[HSE06] cubic diamond (C), nitrogen–vacancy centre, charge -2, spin 1/2, about Cs symmetry, nucleus: C with 4 C at 1.53 to 1.55 Å, 2.45 Å from the atom with the most spin, mean of 2 alike, the higher in isotropic coupling's size of 2 such: A(¹³C) principal value (smallest in magnitude) = 18.5 MHz, ¹³C hyperfine principal value A_2 (intermediate in magnitude) = 18.8 MHz, ¹³C hyperfine tensor eigenvalue with the largest absolute value = 26.2 MHz, core-polarization contribution to the ¹³C isotropic hyperfine coupling constant = -2.33 MHz
[LAK on r2SCAN geometries] a-In–Ga–Zn–O with cation ratio In:Ga:Zn = 4:1:1, O atom (bonded to 3 In and 1 Zn; 2.99 Å from the defect) at an O vacancy holding two H (charge 0; as two H on metals; the missing O was bonded to 2 In, 1 Ga and 1 Zn; nearest metals Ga at 2.0 Å, In at 2.4 Å, Zn at 2.4 Å, In at 2.5 Å and In at 3.2 Å) (remark: such values missed their lab check; a learned potential made the glass): ¹⁷O NMR quadrupolar coupling parameter C_Q = -1.91 MHz
[rev-vdW-DF2 on r2SCAN+rVV10 geometries] amorphous SiO2 with one OH group to six Si (modelled as Si36O75H6), one Xe atom (remark: not checked against measurements; the glass is a bond-switching model): solution energy E_sol at the lowest-energy site (gas-phase reference, negative = bound, median over 5 simulation cells) = -0.24 eV
[harmonic transition-state theory on optB88-vdW//rev-vdW-DF2] N₂H₄* → 2 NH₂* on NH-precovered Rh(111) (4.0 NH/nm²), slab cell with a surface area of 1.01 nm² (remark: the same calculation in rev-vdW-DF2 missed its lab check on clean surfaces' barriers): decadic logarithm of the forward rate coefficient in s⁻¹ at 200 °C = 8.6, decadic logarithm of the forward rate coefficient in s⁻¹ at 300 °C = 9.2, decadic logarithm of the forward rate coefficient in s⁻¹ at 400 °C = 9.7, log10 k_b (s⁻¹ per site, unit coverages) at 300 °C = -0.4
[HSE06 + Boltzmann transport with a constant mean free path] hcp Sr in P63/mmc, r2SCAN structure (remark: the same calculation in r2SCAN missed its lab check): Hall carrier concentration n_H at 295 K (from the magnitude of the mean R_H) = 0.528 ×10²² cm⁻³, Hall mobility per nanometre of carrier mean free path (T = 295 K) = 4.24 cm²/(V s)
[optB88-vdW//rev-vdW-DF2] elementary step COOH* + * → CO₂* + H* on Ru(101̄5) (remark: not checked against measurements): ΔE of reaction with adsorbates at infinite separation = -0.56 eV
[HSE06] baddeleyite-type HfO₂, Ti replacing Hf, spin-1/2 center with charge -1 and roughly C1 symmetry: total hafnium spin population = 0.02 electrons, total oxygen spin population = 0.08 electrons, total titanium spin population = 0.91 electrons
[PBEsol ΔSCF on r2SCAN+rVV10 geometries] bare NiAl(110), surface Ni atom (bonded to H, 6 Al and 4 Ni, and to Si of the adsorbate; level with the adsorbate-free surface's top heavy atom) beside intact adsorbed SiH3, coverage 1.08 per nm² (remark: its lab check passed, but had no case like this): E_B(Ni 2p3/2) (E_F = 0, calibrated to one experimental line) = 853.06 eV, Ni 2p3/2 CLS relative to the substrate component = 0.19 eV
[rev-vdW-DF2] Si substituting for one Ta atom at a depth of 1.3 Å in Al-terminated Al₃Ta(110), optimized geometry has Si off its nominal site (remark: this method missed its lab check on pure metals): formation energy of substitutional Si on the Ta site (referenced to the elemental solids) = 2.00 eV, seg. energy (ref. like site at depth 4.0 Å, negative favors this site) = -0.21 eV
[rev-vdW-DF2] ethylcyclopentadienyl (EtCp) adlayer on Ni(111), slab cell with a surface area of 1.32 nm²: work function at a coverage of 3.0 per nm² = 3.46 eV, average Bader charge per adsorbate at a coverage of 3.0 nm⁻² = -0.45 e
[ωB97M-V//ωB97X-D3(BJ)] the gas-phase ion-pair formation e⁻ + ZnHBr → ZnBr⁺ + H⁻ + e⁻ (remark: not checked against measurements): 0 K thermochemical limit for the reaction = 11.25 eV
[ωB97M-V//r2SCAN+rVV10] amorphous SiO₂ surface with an OH density of 4.1 nm⁻², reaction O-H* + HfCpCl3 → O-HfCl3* + CpH (HfCpCl3 = trichloro(cyclopentadienyl)hafnium) at a full inhibitor layer of (dimethylamino)trimethylsilane (bound by SiMe3(NMe2) + H* → SiC3H9* + C2H7N; 2.8 per nm²), in-plane cell area 1.45 nm² (remark: not checked against measurements; one patch of a glass that a learned potential made; the slab has a lower form): ΔE_r for forming the adsorbed products from the non-interacting reactants = 1.43 eV, overall reaction energy, separated reactants to separated products = 0.32 eV
[HSE06 ΔSCF on r2SCAN geometries] amorphous In-Ga-Zn oxide (In:Ga:Zn = 3:1:1), O atom (neighbours Ga at 1.82 Å (which has 4 O), In at 2.07 Å (5 O), In at 2.09 Å (6 O)), defect-free, quenched sample 4 (remark: not checked against measurements; a learned potential made the glass): O 1s core-level binding energy shift relative to the O average in the defect-free film = 0.23 eV
[rev-vdW-DF2] the reaction Al(CH3)I2* → Al(CH3)I* + I* on Al-terminated Al3Ti(110) (remark: this method puts whole depositions too far uphill): ΔE of reaction with adsorbates at infinite separation = 0.03 eV
[HSE06-D3(BJ)//r2SCAN+rVV10] amorphous Ta₂O₅ surface with an OH density of 4.7 nm⁻², reaction O-[C4H12NSi]* + MoCl5 → O-MoCl4* + [C4H12NSi]Cl at a full inhibitor layer of bis(dimethylamino)dimethylsilane (bound by SiMe2(NMe2)2 + H* → SiC4H12N* + C2H7N; 3.1 per nm²), less one molecule per cell,, in-plane cell area 1.27 nm² (remark: not checked against measurements; one patch of a glass that a learned potential made; other bonds change too; the slab has a lower form): ΔE_r for forming the adsorbed products from the non-interacting reactants = -0.58 eV, overall reaction energy, separated reactants to separated products = -0.93 eV
[LDA] Er-substituted AlN in the rocksalt structure (Er cation-site fraction 50%), zero external stress, random alloy modelled by one Al₂₄Er₂₄N₄₈ SQS (remark: the same calculation in r2SCAN+rVV10 missed its lab check): relative energy with respect to the wurtzite phase = 134.1 meV per formula unit
[HSE06] interstitial O in amorphous InGaZnO4, at a site where it rests at charge 0 as a peroxide ion, with O bonded to Ga at 1.84 Å, In at 2.18 Å, and O bonded to Zn at 1.98 Å, Zn at 2.02 Å (remark: a learned potential made the glass; not checked against measurements, and a related check on crystals missed; one site in one model): ε(0/−2) − E_v = 1.66 eV
[PBEsol] W in Im3̄m, No. 229, randomly distributed C interstitials, 3.0 defects per 100 lattice sites: g(E_F), electronic density of states per atom at the Fermi level = 0.50 states/(eV atom)
[LDA] sliding α-In₂Se₃ vdW bilayer (inner cation planes fourfold coordinated, initial stacking AcBbA BcCaB, final stacking AcBbA CaAbC), in-plane lattice strained +1% along both axes, site letters run upward, cations lowercase and anions uppercase (remark: not checked against measurements; a layer's own planes slip at some shifts, so it may keep its form only by symmetry): lattice constant set equal to that of the correspondingly strained monolayer = 4.021 Å, change in the electrostatic potential step (top vacuum minus bottom vacuum) = 15.4 mV, switchable out-of-plane polarization P_2D (half the absolute change in dipole per area) = 0.068 pC/m, ideal interlayer shear strength = 368 MPa
[DD-PBE0 on HSE06 geometries] zinc-blende Si₀.₅Ge₀.₅, pair made of P replacing Ge and a Si vacancy, an ordered alloy, charge -1, spin 1, about C3v symmetry, nucleus: Ge with 4 Si at 2.40 to 2.41 Å, 4.09 Å from the atom with the most spin, mean of 3 alike (remark: the ground state is unsure; the isotropic part lacks core polarization): a_iso(⁷³Ge) = -3.95 MHz, ⁷³Ge axial hyperfine parameter b (defined by A∥ = a + 2b) = -0.76 MHz
[PBEsol ΔSCF on r2SCAN+rVV10 geometries] OH-terminated amorphous Al₂O₃ (7.2 OH nm⁻²), N atom (bonded to 2 C and Mo, and to Al of the surface) of intact adsorbed Mo(NMe2)4, at a coverage of 0.90/nm² (remark: its lab check passed, but had no case like this; one small patch, and a learned potential made the glass; the surface is metastable, as it has a lower form; at best metastable, as a reacted form is lower): E_B(N 1s) (adsorbate-free surface E_vac = 0, calibrated to one experimental line) = 403.79 eV
[HSE06] zinc-blende GaAs in F-43m, Ga on As's site, charge -1, spin 1/2, about C3v symmetry, nucleus: Ga with 4 As at 2.46 Å, 6.23 Å from the atom with the most spin, mean of 3 alike (remark: the isotropic part lacks core polarization): isotropic hf interaction constant a of ⁶⁹Ga = 37.8 MHz, ⁶⁹Ga anisotropic hyperfine parameter b (A∥ = a + 2b) = 5.90 MHz
[HSE06+rVV10 on r2SCAN+rVV10 geometries] one Bi atom on free-standing graphene with a divacancy rebuilt as three pentagons and three heptagons (remark: not checked against measurements; assumes that the spin changes freely): energy barrier for passing through the monolayer from the landing site = 8.66 eV
[rev-vdW-DF2] HCN(ads) → CH(ads) + N(ads) on Al-terminated γ-TiAl(110): length of the breaking C-N bond in the transition state = 1.85 Å, imaginary frequency of the transition state (magnitude, rigid slab) = 473 cm^-1, net charge on the adsorbate at the saddle point (Bader partitioning) = -2.98 e, ZPE correction to the forward barrier = -0.07 eV